Ba2CeMoO6 in I4/m
functional: r²SCAN+U
calculated electronic band gap: 1.20 eV

NaSmP2S6 in P21/c
functional: r²SCAN
remark: 4f levels left out
calculated electronic band gap: 3.15 eV

Li$_3$Cu$_3$Ta$_2$S$_8$ in I222
functional: HSE06
calculated electronic band gap: 3.16 eV

KMgAlCl$_6$ in P$\bar{3}$1c
functional: HSE06
calculated electronic band gap: 6.65 eV